Simulation summary

At the LAK ΔSCF on r2SCAN geometries level, a Zn atom (neighbours O at 1.89, 1.90 and 1.97 Å; H at 1.84 Å; nearest metal Zn at 2.80 Å; 1.84 Å from the defect) at an O vacancy holding two H (charge +2; as one H on metal and a hydroxyl; the missing O was bonded to 1 In and 3 Zn; nearest metals Zn at 1.9 Å, In at 1.9 Å, Zn at 2.0 Å, Zn at 3.1 Å and Zn at 3.2 Å) in amorphous InGaZnO4 of low density (4.75 g/cm³) (remark: not checked against measurements; a learned potential made the glass; without the cell's charged background, about 0.2 eV higher per unit of positive charge) shows a Zn 2p binding energy relative to the average for zinc in the defect-free film of 0.02 eV. At the HSE06 level, the point defect Ca$_{\mathrm{Ga}}$ in zincblende AsGa (remark: a lower state may be missing; spin-orbit coupling matters here, and is left out; may be too deep; a charge may not be stable; a less sure level; not checked against measurements) shows a (+1/0) level relative to the valence band maximum of 0.00 eV and a (+1/0) level's depth below the conduction band minimum of 1.35 eV. According to transition-state theory on r2SCAN+rVV10, the reaction Hf(NMe2)4 → Hf(NMe2)3* + NMe2* (Hf(NMe2)4 = tetrakis(dimethylamido)hafnium) at a full inhibitor layer of ethanol (bound by EtOH → C2H5O* + ½ H2; 6.7 per nm²) on bare W(110) (1.48 nm² cell, gas at 10 Pa) (remark: not checked against measurements; a higher saddle may lie on the way; a product has no bond to the surface, and might desorb; the inhibitors move aside, over an unknown barrier; the product can fall back, so it assumes a further step that takes 1 s; with estimated vibrations) has a log10(r$_{net}$ / s⁻¹) per site at 150 °C, competing reactions neglected of -44.5, a log10(r$_{net}$ / s⁻¹) per site at 250 °C, competing reactions neglected of -38.5 and a log10(r$_{net}$ / s⁻¹) per site at 350 °C, competing reactions neglected of -35.5. At the transition-state theory with Eckart tunneling on ωB97M-V//ωB97X-D3(BJ) level, the gas-phase silylation Si(CH3)3(N(CH3)2) + Si2H6 → CH3N(CH3)Si(CH3)2SiH3 + SiH3CH3 (remark: not checked against measurements) shows a log10 of the ratio of reaction rate to collision rate at 100 °C in the high-pressure limit of -53.3, a log10 of the ratio of reaction rate to collision rate at 200 °C in the high-pressure limit of -43.5, a log10 of the ratio of reaction rate to collision rate at 300 °C in the high-pressure limit of -37.0 and a log10 of the ratio of reaction rate to collision rate at 400 °C in the high-pressure limit of -32.5. According to r2SCAN+rVV10//rev-vdW-DF2, CH$_{2}$CHCHCH on the (10$\bar{1}$1) surface of ruthenium (remark: the same calculation in rev-vdW-DF2 missed its lab check) has an E$_{f}$ (vs. CH$_{4}$(g), H$_{2}$(g)) of 2.56 eV. At the PBE0-D3(BJ) level, the gas-phase reaction TiCp(OMe)3 + H2 → TiH(OMe)3 + CpH (remark: not checked against measurements) shows a H$_{TS}$ − ΣH(separated reactants) at 298 K, one step of 183.9 kJ mol⁻¹ and an entropy of activation at 298 K and 1 bar (elementary step, from separated reactants) of -104 J/(mol K). According to B2GP-PLYP-D3(BJ)//ωB97X-D3(BJ), the SiH$_{3}$ + rearranged OCH$_{2}$CF$_{3}$⁺ + 2e⁻ channel in the electron ionization of gas-phase SiH$_{3}$(OCH$_{2}$CF$_{3}$) (remark: not checked against measurements) has a thermodynamic energy threshold E$_{thr}$ at 0 K of 12.56 eV. At the TASK level, interstitial H near the pseudomorphic Al$_{0.25}$Ga$_{0.75}$N/GaN(0001) interface (5.0 Å into the Al0.25Ga0.75N from interface 1, the Ga face, (0001), of GaN against Al0.25Ga0.75N, bonded to 1 N at charge +1, bonded to 1 Al + 2 Ga at charge -1) (remark: one site in one model; the same calculation in HSE06 missed its lab check) shows an ε(+1/-1) − E$_{VBM}$, GaN of 2.34 eV. According to r2SCAN+rVV10, the etch step *TiBr2 + HBr(g) → *TiBr2-Br + H (on 1 O) (HBr splitting its H-Br bond; once the site has reacted with 2 HBr) on anatase TiO$_{2}$ (101) surface without adsorbates (lateral cell size: 1.16 nm²) (remark: the reference surface relaxed to a lower form; the saddle covers only a later part of the step; the site starts with other ligands than the equation's; so low a frequency is only rough) has a lower bound for the imaginary wavenumber at the transition state of 127 cm^-1. At the r2SCAN+rVV10 level, charge-compensated Al/Ge co-doped polar orthorhombic Hf$_{0.5}$Zr$_{0.5}$O$_{2}$ (Pca2_1) with Al on 6.25% and Ge on 3.12% of cation sites and vacancies on 1.56% of O sites (zero pressure, one Zr$_{15}$Hf$_{14}$Al$_{2}$GeO$_{63}$ SQS) (remark: not checked against measurements; uncertain, as one strain is very soft) shows a VRH bulk modulus of 194 GPa and a shear modulus (Voigt–Reuss–Hill average) of 84 GPa. According to HSE06-D3(BJ)//r2SCAN+rVV10, the reaction PH2* → PH* + H* (decomposition of an adsorbed fragment; the group's H moves to a surface Ge atom that is two bonds from its site, and its P atom bonds to a surface Ge atom that is two bonds from its site) at the two atoms of one dimer (Ge-PH2 and Ge-H) on otherwise uncovered germanium (001) surface with 2×1 periodicity (2.56 nm² simulation cell) (remark: not checked against measurements; a bare dimer is flat rather than buckled in some state) has a reaction energy (negative = exothermic) of 0.62 eV and an E$_{rxn}$ to the product, at the best site located of 0.02 eV. At the PBEsol level, tetragonal (P42/nmc) ZrO2 with Sc on 6.25% of the cation sites, compensating vacancies on 1.56% of the O sites and uncompensated vacancies on 1.56% of the O sites (stress-free, one quasi-random Zr30Sc2O62 cell) (remark: the same calculation in r2SCAN+rVV10 missed its lab check) shows a mean static dielectric constant at fixed strain of 46.5, an ε$_{min}$^S (static, smallest principal value) of 21.6, an intermediate principal static dielectric constant (strain-clamped) of 56.3 and a maximum principal value of the clamped static dielectric tensor (constant strain) of 61.6. According to PBEsol (partly with r2SCAN force constants) + T-matrix and Boltzmann transport, Al on Si's site in diamond cubic Si (Fd-3m) (charge -1, no free-carrier scattering, 1e20 defects/cm³) (remark: the same calculation in r2SCAN missed its lab check on dopants that give free carriers) has a κ$_{L}$ (300 K, defect mass perturbation only) of 131 W/(m K) and a lattice thermal conductivity at room temperature with defect scattering from force-constant changes only of 107 W/(m K). According to r2SCAN ΔSCF, the F$_{\mathrm{C}}$–V$_{\mathrm{Si}}$ pair in 4H-CSi (4H polytype, charge -1, on the Si site with 4 C at 1.88 to 1.89 Å and the C site with 4 Si at 1.88 to 1.90 Å, atom: C with 3 Si at 1.77 to 1.79 Å, 2.0 Å from the defect) (remark: such values missed their lab check) has a C 1s core-level shift relative to the same site in the perfect crystal of -2.35 eV, a C 1s core-level shift with respect to the site-averaged pristine bulk value of -2.38 eV, a C 1s initial-state CLS vs. the equivalent site in defect-free bulk of -2.20 eV and a final-state contribution to the C 1s core-level shift relative to the same site in the perfect crystal of -0.15 eV. At the HSE06 level, the point defect Bi$_{\mathrm{S}}$ in tungstenite (S$_{2}$W) (P6$_{3}$/mmc) (remark: not checked against measurements) shows a full width at half maximum of the emission band at room temperature for electron capture at charge 0 of 0.16 eV. At the CCSD(T)//ωB97X-D3(BJ) level, the NH$_{3}$⁺ + Ag + 2e⁻ fragmentation channel of gas-phase Ag(NH$_{3}$) under electron ionization (remark: not checked against measurements) shows a thermodynamic energy threshold E$_{thr}$ at 0 K of 10.37 eV.